TlCdVBr6 (C2) by r²SCAN+U+rVV10 shifted to the HSE06 gap → calculated onset above band gap 0.12 eV, onset of direct absorption at 10 per μm 3.54 eV, direct absorption at 589 nm 0.00 per μm, efficiency of an ideal solar cell 0.5 μm thick by direct absorption 16.0 %
U2O2Te (I4/mmm) by r2SCAN → electrons per atom (filled shells, U 6d) 1.6, band centre from the Fermi level (filled shells, U 6d) -5.12 eV, electrons per atom (filled shells, U 5f) 3.1, band centre from the Fermi level (filled shells, U 5f) -0.87 eV, electrons per atom (filled shells, O 2p) 4.6, band centre from the Fermi level (filled shells, O 2p) -6.18 eV